Computed values

Compound, Symmetry, Case, Functional, Remark, Result, measured
lonsdaleite (C), P63/mmc, "neutral C vacancy, 72-atom cell, from the pure elements", GGA-PBEsol, -, ΔE_f 6.5 eV, "C (graphite, P63/mmc): vacancy formation energy = 7 eV"
In4GaB3Al2Sb10, C2, -, PBEsol+D3, -, calculated VBM–CBM gap 0.0 eV, -
Sc3InGa2N6, P3m1, -, LDA, -, ΔE_f -1.3 eV per atom, -
NiZnSn2, P-3m1, -, GGA-PBEsol, -, bulk elastic modulus 88 GPa, -
(010) silica surface, Pna21, 10.7 Å film, rigid-ion Morse (force field), doubtful, surface energy per unit area 2.0 J/m², "SiO2 (amorphous): mean surface energy = 0.26 J/m² (296 K, total surface energy (enthalpy), heat of solution)"
HfMo, Cmmm, -, GGA-PBEsol, -, density of states N(E) averaged over approximately E_F ± 0.2 eV 1.072 states/eV per atom; average Fermi velocity 5.299 10⁵ m/s, -
MgO, Fm-3m, "(001) surface, 6.4 Å film", GGA-PBE, -, surface energy per unit area 0.9 J/m², "surface energy = 1.2 J/m² (rock-salt, (001) face)"
Ga3BAs4, P-43m, -, GGA-PBE, -, crystal density 5.139 g cm⁻³; average nearest-neighbor distance 2.285 Å; a-axis lattice constant 5.517 Å; mean separation ⟨d⟩ between boron and its 4 closest neighbors 2.176 Å; mean separation ⟨d⟩ between gallium and its 4 closest neighbors 2.468 Å, -
TiSnS3Se, P3m1, "antimony substituting for tin (SbSn), 1 in 4", PBE+D3(BJ), "doubtful: the moment doesn't fit the electron count, so bands are partly filled on this k-mesh", total spin magnetic moment of the cell 0.555 μB; largest local magnetic moment (spin contribution) 0.064 μB, -
AlN, -, "(110) film, about 11 Å thick, with Ga for the outermost Al", HSE, -, ionization energy 6.8 eV, -
SnSi2N4, P21/m, -, r²SCAN, -, cell volume per atom 12 A^3/atom, -
MoSeTe, P3m1, -, PBE+D3(BJ), -, cell volume per atom 22 A^3/atom, -
Cd2HgS2Te, P3m1, "(11-20) surface, 8.6 Å film", HSEsol, -, electron affinity 4.2 eV, -
MgZn2O3, P3m1, -, GGA-PBE, -, a-axis lattice constant 3.294 Å; c-axis length 15.74 Å, -
rock-salt BaSe, Fm-3m, "(110) surface, 11.6 Å film", SCAN, -, electron affinity 2.0 eV, "BaSe (cubic, Fm-3m): electron affinity = 0.95 eV (298 K)"
zinc-blende InSb, F-43m, "(110) surface, 11.7 Å film", GGA-PBE, -, average nearest-neighbor distance 2.859 Å; geometric slab thickness excluding atomic radii 9.928 Å; shortest interatomic distance 2.840 Å, -